Simulation summary

We ran rVV10 on C6H4ClNO [P21] (+2% biaxial strain in the (100) plane, other dimensions held) and found that its strain energy per atom is 0.783 meV per atom and its average in-plane normal stress (+ tensile, − compressive) is 0.474 GPa.
When the Eu-Au compound EuAu [Cmcm] is calculated with DFT-LDA, the average electron speed at the Fermi level is 1.656 10⁵ m/s, the degree of spin polarisation around EF is 71.24 % and the maximum spin magnetic moment on a single atom is 6.729 μ_B.
When HfZr3O8 [P1] (+1.5% biaxial strain in the (001) plane, other dimensions held) is calculated with DFT (r2SCAN), the calculated band gap Eg is 4.28 eV.
We ran AM05 on niobium zirconium tungsten carbide (NbZrW2C4) [P2/m] and found that its density of electronic states g(E) within roughly 0.2 eV on either side of the Fermi level is 0.356 states/eV per atom.
When ScAgSe2 [P-3m1] (+2.25% biaxial strain in the (10-10) plane) is calculated with DFT (PBEsol), the calculated band gap Eg is 0.29 eV.
We ran SevenNet-l3i5 (machine-learned potential) on lanthanum copper fluoride (LaCuF6) [R-3] (remark: doubtful: it relaxed to a cell whose proportions differ from the given one's by over 8%) and found that its C44 is 27.23 GPa, its VRH Poisson's ratio is -0.027, its longitudinal acoustic velocity (polycrystalline average) is 2.981 km s⁻¹, its speed of sound (shear waves, polycrystal) is 2.135 km s⁻¹ and its θD^el is 263.5 K.
When Cu2MgSnS2Se2 [C2] is calculated with PET-OMAD-S (machine-learned potential), the bulk modulus B0 is 63 GPa.
We ran DFT (r2SCAN) on CsHgN3O6 [R3] (-4.5% biaxial strain in the (0001) plane) and found that its atomic volume is 14.9 A^3/atom.